Computed values

We ran r2SCAN+rVV10 on the added Zr atom (originally bonded to 6 F) carrying 3 Br (the surface has 3 F fewer) on β-ZrF4(100) with one added ZrF4 unit (1.54 nm² cell) (remark: a state may be metastable) and found that its q$_{Bader}$(Zr) is 2.52 e, its total Bader charge on the ligands is -1.62 e, its outward displacement Δz of the zirconium atom is 0.23 Å, its minimum Zr-surface bond length is 2.06 Å and its number of surface atoms still bonded to the Zr atom is 3.